Simulation summary

Task: estimate the r²SCAN+rVV10 result for ZrNI [P21/c, no. 14].
Answer: exfoliation energy 14.1 meV/Å²

Task: estimate the r²SCAN+D4 result for Cd3Se2Br2 [Pmc21].
Answer: exfoliation energy 9.1 meV/Å²

Q: What does r²SCAN+D4 give for HfNI [P21/m] (orbitals: Hf I N)?
A: The exfoliation energy is 10.1 meV/Å², the share of Hf s at the top of a free layer's filled states is 0.0 %, the share of Hf d at the top of a free layer's filled states is 2 %, the share of I s at the top of a free layer's filled states is 0.0 %, the share of I p at the top of a free layer's filled states is 83 % and the share of N s at the top of a free layer's filled states is 0.0 %.

Q: What does r²SCAN+rVV10 give for tetradymite-type Bi2Te2Se [R-3m, no. 166]?
A: The exfoliation energy is 18.3 meV/Å².

Task: estimate the r²SCAN+rVV10 result for ThAsPo2 [Cmcm].
Answer: exfoliation energy 23.6 meV/Å²

Task: estimate the r²SCAN+rVV10 result for TaO2I [Cmcm, no. 63].
Answer: exfoliation energy 17.0 meV/Å²

Task: estimate the r²SCAN+rVV10 result for TaTeSe [P3m1, no. 156].
Answer: exfoliation energy 24.2 meV/Å²

Task: estimate the r²SCAN+rVV10 result for 2H-SnS2 [P-3m1, no. 164].
Answer: exfoliation energy 15.9 meV/Å²